* CuBiP₂Se₆ (R-3, no. 148): r2SCAN+rVV10 shifted to the HSE06 gap ordinary refractive index at 589 nm 3.68, RI at 589 nm (along c) 3.02
* Np₂K₂O₇ (Imma, no. 74): r2SCAN shifted to the HSE06 gap refractive index along the a axis at 589 nm 2.03, refractive index at 589 nm for light polarized along b 2.06, RI at 589 nm (along c) 2.04